{"formula": "As1 La2 Pd3", "sg": "Fmmm", "xc": "DFT-r2SCAN", "mean Bader charge (La) [e]": 1.64, "mean Bader charge (Pd) [e]": -0.80, "mean Bader charge (As) [e]": -0.87}
{"formula": "Cl6 Mg1 Mn1 Tl1", "sg": "P-3", "xc": "r2SCAN+U+rVV10", "mean Bader charge (Tl) [e]": 1.09, "mean Bader charge (Mg) [e]": 1.74, "mean Bader charge (Mn) [e]": 1.46, "mean Bader charge (Cl) [e]": -0.72}
{"formula": "Al1 Ni2", "sg": "Pnma", "xc": "DFT-r2SCAN", "mean Bader charge (Ni) [e]": -0.98, "mean Bader charge (Al) [e]": 1.97}
{"formula": "As2 Hf6 V1", "sg": "P-62m", "xc": "DFT-r2SCAN", "mean Bader charge (Hf) [e]": 0.87, "mean Bader charge (V) [e]": -1.44, "mean Bader charge (As) [e]": -1.89}
{"formula": "Fe6 Ge5 Li1", "sg": "R-3m", "xc": "DFT-r2SCAN", "mean Bader charge (Li) [e]": 0.88, "mean Bader charge (Fe) [e]": 0.17, "mean Bader charge (Ge) [e]": -0.38}
{"formula": "C6H4BrN3O4", "sg": "P2_1/c", "xc": "r2SCAN+rVV10", "mean Bader charge (C) [e]": 0.23, "mean Bader charge (H) [e]": 0.33, "mean Bader charge (O) [e]": -0.51, "mean Bader charge (N) [e]": -0.21, "mean Bader charge (Br) [e]": -0.01}
{"formula": "Br3 Sm1", "sg": "Cmcm", "xc": "r2SCAN+rVV10", "mean Bader charge (Sm) [e]": 2.02, "mean Bader charge (Br) [e]": -0.67}
{"formula": "Al2 Ba2 Mg15", "sg": "R-3m", "xc": "DFT-r2SCAN", "mean Bader charge (Ba) [e]": 1.05, "mean Bader charge (Al) [e]": -1.64}